Cs₂PbZn₂S₄ (space group C2/m), +0.8% isotropic strain within the (001) plane
functional: SCAN
calculated E_g^dir: 2.043 eV